First-principles data

[HSE] AlCsTe3 in P21/c, no. 14, Te_Al^0 defect, 40-atom simulation cell: theoretical largest E_g near the Fermi energy = 0.874 eV, theoretical ε(lowest unoccupied) − ε(highest occupied) = 0.675 eV, net spin magnetization integrated over the cell = 1 μB, largest atomic spin magnetic moment = 0.210 μB